First-principles data

* ZrSiC2 in P3m1: SevenNet-0 (machine-learned potential) lowest optical phonon at the zone centre (negative if imaginary) 51.82 cm⁻¹